crystal & space group & functional & result \\
\hline
Sc$_{6}$P$_{3}$TeS$_{2}$ & No. 12 & DFT (r2SCAN) & unscreened free-carrier plasma energy ħω_p 3.77 eV; lowest principal unscreened plasma frequency 2.95 eV; lowest plasmon frequency 18.04 eV; fraction of incident sunlight absorbed by an opaque specimen 59 %; VLT (10 nm film) 53 %; width of the hyperbolic region 0.00 eV \\
Sc6SbAs2Te3 & C2/m & DFT (r2SCAN) & unscreened free-carrier plasma energy ħω_p 2.67 eV; lowest principal unscreened plasma frequency 2.06 eV; lowest plasmon frequency 16.65 eV; fraction of incident sunlight absorbed by an opaque specimen 61 %; VLT (10 nm film) 44 %; width of the hyperbolic region 0.22 eV \\
BaPd$_{4}$Ag$_{2}$ & No. 139 & DFT (r2SCAN) & unscreened free-carrier plasma energy ħω_p 3.51 eV; lowest principal unscreened plasma frequency 3.33 eV; fraction of incident sunlight absorbed by an opaque specimen 47 %; VLT (10 nm film) 34 %; width of the hyperbolic region 0.00 eV; average interband contribution to Im(ε) in the 800–2500 nm range 28 \\
Sc2RhAl3 & P63/mmc & DFT (r2SCAN) & unscreened free-carrier plasma energy ħω_p 2.19 eV; lowest principal unscreened plasma frequency 1.64 eV; lowest plasmon frequency 16.62 eV; −ε$_{1}$/ε$_{2}$ at 633 nm 0.11; fraction of incident sunlight absorbed by an opaque specimen 43 %; VLT (10 nm film) 27 % \\
Zr$_{3}$PdCu$_{2}$Al$_{3}$ & No. 189 & DFT (r2SCAN) & unscreened free-carrier plasma energy ħω_p 2.62 eV; lowest principal unscreened plasma frequency 2.02 eV; lowest plasmon frequency 15.67 eV; fraction of incident sunlight absorbed by an opaque specimen 44 %; VLT (10 nm film) 24 %; width of the hyperbolic region 0.00 eV \\
NbCr$_{2}$Ni$_{9}$ & No. 123 & DFT (r2SCAN) & unscreened free-carrier plasma energy ħω_p 3.03 eV; lowest principal unscreened plasma frequency 1.98 eV; lowest plasmon frequency 12.96 eV; fraction of incident sunlight absorbed by an opaque specimen 36 %; VLT (10 nm film) 11 %; width of the hyperbolic region 0.00 eV \\
Cu$_{2}$Ag$_{7}$ & No. 139 & DFT (r2SCAN) & unscreened free-carrier plasma energy ħω_p 8.82 eV; lowest principal unscreened plasma frequency 8.67 eV; −ε$_{1}$/ε$_{2}$ at 633 nm 7.9; fraction of incident sunlight absorbed by an opaque specimen 12 %; VLT (10 nm film) 56 %; width of the hyperbolic region 0.00 eV \\
La$_{2}$Ru$_{2}$Ge$_{2}$B & No. 12 & DFT (r2SCAN) & unscreened free-carrier plasma energy ħω_p 2.63 eV; lowest principal unscreened plasma frequency 2.07 eV; lowest plasmon frequency 14.58 eV; fraction of incident sunlight absorbed by an opaque specimen 53 %; VLT (10 nm film) 28 %; width of the hyperbolic region 0.00 eV \\
YNiCu & Pmma & DFT (r2SCAN) & unscreened free-carrier plasma energy ħω_p 4.08 eV; lowest principal unscreened plasma frequency 3.52 eV; −ε$_{1}$/ε$_{2}$ at 633 nm 0.26; fraction of incident sunlight absorbed by an opaque specimen 38 %; VLT (10 nm film) 24 %; average interband contribution to Im(ε) in the 800–2500 nm range 38 \\
Au$_{6}$ZnSn$_{2}$ & No. 65 & DFT (r2SCAN) & unscreened free-carrier plasma energy ħω_p 5.55 eV; lowest principal unscreened plasma frequency 5.45 eV; lowest plasmon frequency 10.06 eV; −ε$_{1}$/ε$_{2}$ at 633 nm 1.1; fraction of incident sunlight absorbed by an opaque specimen 22 %; VLT (10 nm film) 22 % \\
Rh$_{2}$Cu$_{3}$Zn$_{3}$ & No. 47 & DFT (r2SCAN) & unscreened free-carrier plasma energy ħω_p 5.32 eV; lowest principal unscreened plasma frequency 5.01 eV; lowest plasmon frequency 13.85 eV; −ε$_{1}$/ε$_{2}$ at 633 nm 0.09; fraction of incident sunlight absorbed by an opaque specimen 41 %; VLT (10 nm film) 23 % \\
TiPd$_{8}$Al$_{2}$ & No. 12 & DFT (r2SCAN) & unscreened free-carrier plasma energy ħω_p 3.54 eV; lowest principal unscreened plasma frequency 3.20 eV; −ε$_{1}$/ε$_{2}$ at 633 nm 0.17; fraction of incident sunlight absorbed by an opaque specimen 36 %; VLT (10 nm film) 15 %; width of the hyperbolic region 0.00 eV \\